Within DFT-r2SCAN, Sr2Ag2Ga in C2/c is found to have a lattice parameter a of 10.35 Å, a lattice parameter b of 6.095 Å, a unit-cell parameter c of 8.629 Å, a density of 5.767 g/cm^3, a mean nearest-neighbor separation of 2.964 Å and a β (conventional cell) of 102.8 °.
Cd substituting for Ag in Ag2Al2S3Se in C2 (1 in 8) was studied in DFT-r2SCAN, where its lattice parameter a equals 11.90 Å, its lattice parameter b equals 5.749 Å, its unit-cell parameter c equals 5.918 Å, its average bond length at the dopant site (4 nearest neighbors) equals 2.742 Å and its relative variation of the volume per atom equals 0.822 %.
Vanadium replacing selenium in Li$_{4}$SeO$_{5}$ in C2/c (1/4 substitution) was studied in DFT-r2SCAN, where its lattice parameter a equals 8.667 Å, its lattice parameter b equals 5.810 Å, its unit-cell parameter c equals 7.729 Å, its average bond length at the dopant site (5 nearest neighbors) equals 1.801 Å and its relative variation of the volume per atom equals 0.611 %.
Sn$_{2}$HfS$_{6}$ in P$\bar{3}$m1 was studied in r2SCAN+D3(BJ), where its lattice parameter a equals 3.645 Å and its unit-cell parameter c equals 17.75 Å.
Ni$_{4}$Y$_{2}$GeAs$_{3}$ in P$\bar{4}$m2 was studied in DFT-PBEsol, where its lattice parameter a equals 4.027 Å and its unit-cell parameter c equals 9.530 Å.
Within DFT-r2SCAN, copper replacing iridium (Cu$_{\mathrm{Ir}}$) in PtIr in P4/nmm (1/16 substitution) is found to have a lattice parameter a of 2.737 Å, a unit-cell parameter c of 7.841 Å, an average bond length at the dopant site (12 nearest neighbors) of 2.703 Å and a relative variation of the volume per atom of -0.510 %.
A film with its surfaces parallel to the (100) planes of AlZnAu$_{2}$La (around 8 Å in thickness) was studied in DFT-PBEsol, where its lattice parameter a equals 4.276 Å, its lattice parameter b equals 11.20 Å, its mean nearest-neighbor separation equals 2.655 Å and its vertical distance between the top and bottom atoms equals 6.327 Å.
Within DFT-PBEsol, nitrogen replacing oxygen (N$_{\mathrm{O}}$) (2-fold site) in Ag$_{3}$AsO$_{4}$ in P$\bar{1}$ (1/16 substitution) is found to have a lattice parameter a of 4.996 Å, a lattice parameter b of 5.606 Å, a unit-cell parameter c of 9.491 Å, an avg. dopant–NN distance of 1.783 Å and a relative variation of the volume per atom of -0.599 %.
Ti$_{2}$ScSb in Cmcm was studied in DFT-r2SCAN, where its lattice parameter a equals 4.041 Å, its lattice parameter b equals 19.78 Å, its unit-cell parameter c equals 4.048 Å, its density equals 5.390 g/cm^3, its mean nearest-neighbor separation equals 2.881 Å and its shortest interatomic distance d$_{min}$ equals 2.826 Å.
Molybdenum replacing mercury (Mo$_{\mathrm{Hg}}$) in cinnabar HgTe (1/12 substitution) was studied in DFT-r2SCAN, where its lattice parameter a equals 4.502 Å, its unit-cell parameter c equals 10.69 Å, its average bond length at the dopant site (2 nearest neighbors) equals 2.793 Å and its relative variation of the volume per atom equals -2.736 %.
Mercury replacing aluminum (Hg$_{\mathrm{Al}}$) in K$_{2}$H$_{2}$AlOF$_{5}$ in Cmcm (1/4 substitution) was studied in DFT-HSE06, where its lattice parameter a equals 9.654 Å, its lattice parameter b equals 8.057 Å, its unit-cell parameter c equals 7.903 Å, its average bond length at the dopant site (6 nearest neighbors) equals 2.156 Å and its relative variation of the volume per atom equals 5.565 %.
Within DFT-r2SCAN, ordered Mg$_{0.5}$Zn$_{0.5}$Se in P$\bar{6}$m2 is found to have a lattice parameter a of 4.346 Å, a unit-cell parameter c of 5.751 Å, a density of 4.372 g/cm^3, a mean nearest-neighbor separation of 2.509 Å and a Se–neighbour distance averaged over the 5 closest atoms of 2.655 Å.